When the (11-20) face of GaAlO₃ (gallium aluminum oxide) [R3c] (9.8 Å thick film) is calculated with PBE+D3(BJ) (remark: doubtful: it includes the strain energy of another functional's geometry), the surface energy is 2.1 J/m^2. We ran PBE+D3(BJ) on the (11-20) face of MgHgSeTe [R3m] (11.2 Å thick film) (remark: doubtful: it includes the strain energy of another functional's geometry) and found that its surface energy is 0.4 J/m^2. We ran PET-OMat-S (machine-learned potential) on the (11-20) face of Zn₂STe [P3m1] (4.0 Å thick film) and found that its surface energy is 0.1 J/m^2. When the (0001) face of Au-In-Ga compound Au₂InGa₂ [P6₃/mmc] (6.4 Å thick film) is calculated with r²SCAN, the surface energy is 0.7 J/m^2. When the (11-20) face of GaAl₃N₄ (gallium aluminum nitride) [P3m1] (7.8 Å thick film) is calculated with PBE+D4 (remark: doubtful: it includes the strain energy of another functional's geometry), the surface energy is 2.6 J/m^2. When the (001) surface of rock-salt GeC [Fm-3m] (10.8 Å film) is calculated with r²SCAN, the surface energy is 0.8 J/m^2. When the (11-20) face of CuCrS₂ (copper chromium sulfide) [R3m] (6.9 Å thick film) is calculated with WC (remark: doubtful: it includes the strain energy of another functional's geometry), the surface energy is 0.7 J/m^2. We ran GGA-PBEsol on the (110) face of chalcopyrite InCuS₂ (7.9 Å thick film) (remark: doubtful: it includes the strain energy of another functional's geometry) and found that its surface energy is 0.6 J/m^2. We ran GGA-PBEsol on the (001) surface of stishovite (SiO2) [P42/mnm] (6.7 Å film) (remark: doubtful: it includes the strain energy of another functional's geometry) and found that its surface energy is 3.3 J/m^2. When SiO2 (phase not stated) is measured, the mean surface energy is 0.3 J/m². When the (110) face of TaNbC₂ (tantalum niobium carbide) [P4/mmm] (6.7 Å thick film) is calculated with LDA (remark: doubtful: it includes the strain energy of another functional's geometry), the surface energy is 2.0 J/m^2. We ran SevenNet-0 (machine-learned potential) on the (11-20) face of HgCdSeTe [P3m1] (8.9 Å thick film) and found that its surface energy is 0.1 J/m^2. When the (100) face of Mg₂Cu₂SnSb (magnesium copper tin antimonide) [Pmn2₁] (6.5 Å thick film) is calculated with GGA-PBEsol, the surface energy is 1.0 J/m^2. When the (010) surface of Sn2Ge2C [Cm] (7.9 Å film) is calculated with GGA-PBE, the surface energy is 0.4 J/m^2. When the (110) face of Sc₃In₂N₅ (scandium indium nitride) [C2/m] (9.1 Å thick film) is calculated with GGA-PBE (remark: doubtful: it includes the strain energy of another functional's geometry), the surface energy is 2.0 J/m^2. We ran GGA-PBEsol on the (100) face of TaP₂ (tantalum phosphide) [C2/m] (15.4 Å thick film) and found that its surface energy is 2.7 J/m^2. When the (11-20) face of HgZnO₂ (mercury zinc oxide) [P3m1] (6.7 Å thick film) is calculated with GGA-PBEsol, the surface energy is 0.4 J/m^2. We ran AM05 on the (0001) face of Na-Bi compound NaBi₃ [P6₃/mmc] (11.2 Å thick film) and found that its surface energy is 0.3 J/m^2. We ran LDA on the (11-20) face of wurtzite GaP (9.6 Å thick film) and found that its surface energy is 0.9 J/m^2. Experimentally, GaP (zinc-blende, F-43m) has a surface energy of 1.9 J/m² ((110) face). When the (101) face of Ti-Mo compound TiMo₅ [P4/mmm] (12.0 Å thick film) is calculated with LDA (remark: doubtful: it includes the strain energy of another functional's geometry), the surface energy is 3.5 J/m^2. When the (11-20) surface of ZnSnN2 [P-6m2] (7.4 Å film) is calculated with PET-OMAD-S (machine-learned potential), the surface energy is 1.0 J/m^2. When the (10-10) surface of Zr2CN [R-3m] (3.8 Å film) is calculated with GGA-PBE (remark: doubtful: it includes the strain energy of another functional's geometry), the surface energy is 2.6 J/m^2. When the (10-10) surface of w-BN [P63mc] (6.6 Å film) is calculated with PET-MAD-S 1.6 (machine-learned potential), the surface energy is -0.5 J/m^2. We ran PET-OMat-S (machine-learned potential) on the (001) face of Fe₂N (iron nitride) [Pbcn] (9.5 Å thick film) and found that its surface energy is 1.7 J/m^2. When the (100) face of Rh-Au-Pb compound RhAuPb₄ [I422] (13.9 Å thick film) is calculated with GGA-PBE (remark: doubtful: it includes the strain energy of another functional's geometry), the surface energy is 0.3 J/m^2. When the (010) face of ZrTiC₂ (zirconium titanium carbide) [Pmmn] (6.8 Å thick film) is calculated with GGA-PBE, the surface energy is 1.5 J/m^2. We ran GGA-PBE on the (001) surface of FeMoSi2 [P21] (14.0 Å film) (remark: doubtful: it includes the strain energy of another functional's geometry) and found that its surface energy is 2.4 J/m^2. When the (11-20) surface of CSi3 [R3m] (5.0 Å film) is calculated with Tersoff (force field), the surface energy is 1.1 J/m^2. We ran r²SCAN on the (11-20) face of InGaN₂ (indium gallium nitride) [R3m] (6.8 Å thick film) (remark: doubtful: it includes the strain energy of another functional's geometry) and found that its surface energy is 1.5 J/m^2. When the (100) face of RbLiS (rubidium lithium sulfide) [P4/nmm] (10.9 Å thick film) is calculated with GGA-PBEsol, the surface energy is 0.4 J/m^2. We ran GGA-PBE on the (001) surface of Li2Ag5 [C2/m] (8.6 Å film) and found that its surface energy is 0.7 J/m^2. We ran PET-MAD-S 1.6 (machine-learned potential) on the (100) surface of Y2Sc3N5 [C2/m] (19.1 Å film) and found that its surface energy is 3.2 J/m^2. When the (110) face of MgO (magnesium oxide) (6.0 Å thick film) is calculated with SevenNet-0 (machine-learned potential), the surface energy is 2.1 J/m^2. Experimentally, MgO (Fm-3m) has a mean surface energy of 1 J/m² (298 K, in vacuum or inert gas).